First-principles data

## Nb2FeBa3O9 (P-3m1, no. 164)
HSE06 fit to orders, Monte Carlo results
remark: classical, and 6.2 K with the quantum factor
T_N (HSE06, fit to magnetic configurations): 4 K

## CoMnSi2 (P21, no. 4), pair: Co Mn
a learned potential, in random cells that it relaxed and DFT didn't results
MLIP ordering energy (MLIP-relaxed cells, no DFT relaxation): -4 meV/atom

## BaTl2Te2 (R-3m, no. 166)
HSE06 results
calculated E_g: 1.78 eV

## Ta2LaNa2O7 (I4/mmm, no. 139)
r²SCAN results
compression modulus: 117 GPa

## AgIn2AsSe2 (I-4m2)
r2SCAN+rVV10 results
compression modulus: 55 GPa

## Ca3Mo2O7 (Cmc21)
r²SCAN results
max. AM spin splitting: 0.07 eV
avg. altermagnetic splitting ΔE_avg: 0.016 eV
energy of the lowest non-altermagnetic order relative to the lowest altermagnetic order: 0.0 meV per magnetic atom

## NiZr2P (P21/m, no. 11)
r²SCAN results
shear modulus μ: 91 GPa
tensile modulus: 230 GPa

## NbNiSr2O6 (I4/m, no. 87)
PBEsol+DMFT at 600 K, paramagnetic results
ratio of the DMFT effective mass to the band mass: 3.39
electronic specific heat coefficient γ per formula unit from dynamical mean-field theory: 18.5 mJ/(mol K²)
instantaneous on-site magnetic moment m_inst (DMFT): 1.371 μ_B
DMFT persistent local moment: 0.91 μ_B
PM-state E_gap (DMFT): 0.0 eV

## ThSi (Cmcm, no. 63), without spin polarization
r²SCAN results
compression modulus: 100 GPa

## AlGaCu2S4 (I-4, no. 82)
HSE06 results
formation energy from the elements: -0.86 eV atom⁻¹

## BaRbBr3 (R3c, no. 161)
AFQMC on cohesion (with the RPA's size correction) results
AFQMC cohesive energy: 3.677 eV atom⁻¹
fraction of the cohesive energy due to electron correlation: 23 %

## FeMn3Ge2 (Ibam, no. 72)
r²SCAN results
compression modulus: 94 GPa